SiCl₃CH₃* → CH₃* + SiCl₃* on Ru(0001) by harmonic transition-state theory on rev-vdW-DF2 (remark: this method missed its lab check on barriers; further bonds break past the saddle) => log10(k1/s⁻¹), forward step, T = 200 °C 7.3, log10(k1/s⁻¹), forward step, T = 300 °C 8.1, log10(k1/s⁻¹), forward step, T = 400 °C 8.6, log10 of the backward rate constant in site⁻¹ s⁻¹ at 300 °C and unit coverages -4.5, log10 of the reactive uptake coefficient per gas-surface collision at T = 300 °C -2.7